compound, symmetry, system, theory, static relative permittivity supplied to AMSET, effective POP energy [meV]
MgHg2S3, "Imm2, No. 44", -, phonons at Γ and the response to a field (r2SCAN+rVV10), 14.0, 24
BaIn2Sb4, Pnma, -, phonons at Γ and the response to a field (r2SCAN), 34.3, 14
Bi2Te2S, "R-3m, No. 166", "temperature: 600, bands: hse06, carriers: electrons, doping: 19", phonons at Γ and the response to a field (r2SCAN+rVV10), 59.8, 23
MgCd2Te3, Cc, -, phonons at Γ and the response to a field (r2SCAN+rVV10), 9.2, 22
BeTe, F-43m, "temperature: 600, bands: hse06, carriers: electrons, doping: 19", phonons at Γ and the response to a field (r2SCAN+rVV10), 8.1, 62
Sr2Bi2Te5, "P-3m1, No. 164", -, phonons at Γ and the response to a field (r2SCAN+rVV10), 32.1, 15
CuGaTeS, "I212121, No. 24", "temperature: 600, bands: hse06, carriers: holes, doping: 19", phonons at Γ and the response to a field (r2SCAN+rVV10), 12.1, 32
ordered SnSe0.5S0.5, "Pmn21, No. 31", "temperature: 600, bands: hse06, carriers: holes, doping: 19", phonons at Γ and the response to a field (r2SCAN+rVV10), 29.2, 26